First-principles data

| Compound | Space group | System | Method | Remark | Magnetic moment per atom [μ_B/atom] |
|---|---|---|---|---|---|
| HgCoC4N4Se4 | I-4, tetragonal | +0.8% isotropic strain within the (001) plane | HISS | - | 0.21 |
| Sc2MoS | R-3m | - | r2SCAN+SOC | - | 0.35 |
| TiCo6Al6 | Immm, orthorhombic | - | BEEF-vdW | - | 0.24 |
| Fe2PtAlC | P4/mmm, tetragonal | - | MS-PBEl | doubtful: the cell isn't fully relaxed | 0.67 |
| CrPt4Ni3 | I4/mmm, tetragonal | -2.4% uniaxial strain parallel to [001] | HISS | - | 0.97 |
| UCo5Si3 | P4/mmm, tetragonal | +0.75% isotropic strain within the (001) plane | PBEsol+SOC | - | 0.55 |
| Sr2FeTaO6 | P4/mmm, tetragonal | - | r2SCAN+SOC | - | 0.47 |
| Mn6Ge2P | P-62m | spins ferromagnetic | hybrid DFT (HSE06) | - | 1.10 |